Simulation summary

| Compound | Functional | Result |
|---|---|---|
| single Nb dopant replacing a host atom 3.9 Å under the Pd(100) surface | rev-vdW-DF2 | Nb height above the topmost atoms of the clean surface -3.86 Å; off-center displacement of Nb 0.02 Å; Nb–Pd NN distance 2.73 Å; atoms-in-molecules (AIM) charge of niobium 1.48 e; maximal displacement magnitude among host atoms 0.04 Å |
| Nb in place of one W atom 3.1 Å below the Si-terminated tetragonal WSi2(112) surface | rev-vdW-DF2 | Nb height above the topmost atoms of the clean surface -3.09 Å; off-center displacement of Nb 0.05 Å; Nb–Si NN distance 2.64 Å; Nb–W NN distance 3.17 Å; atoms-in-molecules (AIM) charge of niobium 0.72 e; maximal displacement magnitude among host atoms 0.31 Å |